[DD-r2SCAN] monoclinic HfO2 (P2_1/c), Hf-site vanadium, total spin moment of 1 μB in the +2 charge state and 0 μB in the +1 charge state (remark: the same atoms are lower as another defect; the host also self-traps holes; from an extrapolated curve; such barriers missed their lab check, and real ones can be far lower): classical barrier for hole capture at charge state +1 (configuration-coordinate diagram) = 0.04 eV, Marcus barrier height for hole trapping at the defect with charge +1 = 0.05 eV